Computed values

formula  space group  case  theory  remark  result
bixbyite indium oxide  -  migration of the vanadium interstitial, path: the lowest for long-range travel, charge +3  DFT-r2SCAN  the supercell may bias an open shell's anisotropy; not checked against measurements  strain derivative of the migration barrier for biaxial strain in the (001) plane (tensile positive), minimum over orientations -218 meV/%; highest slope of migration energy vs. tensile biaxial strain in the (001) plane among hop orientations 46 meV/%; smallest signed change in migration barrier per unit tensile strain over all orientations, uniaxial stress along [110] -121 meV/%; max. dE_m/dε over orientations (uniaxial stress ∥ [110], tensile ε > 0) 92 meV/%
monoclinic zirconia  P2$_{1}$/c  migration of the silver interstitial, path: the lowest for long-range travel, charge +2  DFT-PBEsol  a rival form or path lies close; the supercell may bias an open shell's anisotropy; not checked against measurements  ∂E$_{m}$/∂ε$_{biax}$ in the (001) plane, tensile strain positive -55 meV/%; strain coefficient of the migration energy under uniaxial tension along [100] -39 meV/%
HfO2  Pca21  Cr migration by the interstitial mechanism, path: the lowest for long-range travel along one line, charge 0  DFT-PBEsol  a change of spin could lower the barrier; the supercell may bias an open shell's anisotropy; not checked against measurements  ∂E$_{m}$/∂ε$_{biax}$ in the (001) plane, tensile strain positive -127 meV/%; strain coefficient of the migration energy under uniaxial tension along [100] -51 meV/%
orthorhombic Si$_{2}$N$_{2}$O (disilicon dinitride oxide)  Cmc2$_{1}$  migration of the molybdenum interstitial, path: the lowest for long-range travel along one line, charge +2  DFT-HSE06  a rival form or path lies close; the supercell may bias an open shell's anisotropy; not checked against measurements  ∂E$_{m}$/∂ε$_{biax}$ in the (001) plane, tensile strain positive -11 meV/%; strain coefficient of the migration energy under uniaxial tension along [100] -14 meV/%